Bi$_2$CaMg$_2$ [P3m1, trigonal] was studied in r2SCAN, where its magnetic moment equals 0.0 μ_B/atom. Within r2SCAN+U, EuMoO4 [I41/a] is found to have a magnetic moment of 1.2 μ_B/atom. Within r2SCAN+rVV10, AuGaSr [Pnma, orthorhombic] is found to have a magnetic moment of 0.0 μ_B/atom. Within r2SCAN, Heusler AlNi$_2$Sc is found to have a magnetic moment of 0.0 μ_B/atom. Within HSE06, Cs$_2$S$_3$ [Cmc2$_1$, orthorhombic] is found to have a magnetic moment of 0.0 μ_B/atom. Within r2SCAN, S$_4$Y$_2$Zn [Pnma, orthorhombic] is found to have a magnetic moment of 0.0 μ_B/atom. Within r2SCAN, Sr2NdTaO6 [P21/c] (remark: 4f moments left out) is found to have a magnetic moment of 0.0 μ_B/atom. Within HSE06, Ca$_3$O$_{32}$PtV$_{12}$ [P1, triclinic] (remark: the magnetic order is undecided) is found to have a magnetic moment of 0.1 μ_B/atom.